Computed values

CuPt-ordered In2AsSb (R3m), neutral As-on-In antisite (next to 1 As and 3 Sb), 28-atom cell by PBE -> calculated ε(lowest unoccupied) − ε(highest occupied) 0.000 eV